| Compound | Symmetry | Functional | Calculated band-gap energy [eV] |
|---|---|---|---|
| Mn2Ni3Ge | P63/mmc | HSE06 | 0.00 |